Formula & Method & Remark & Adsorption-induced change in zero-point energy [eV] & Total net Bader charge summed over the adsorbate atoms [e] & ΔWF on adsorption, 1.48 nm² per adsorbate [eV] & Highest harmonic vibrational frequency of the adsorbate [cm^-1] \\
\hline
Al(CH3CH(CH2)CH3)3 adsorbed on Al/Cu-terminated η2-CuAl(001) (axes b < c < a) & rev-vdW-DF2 & a pose with a barely broken bond is lower; some starts fell apart, so it may be short-lived & 0 & -0.28 & -0.22 & 3002 \\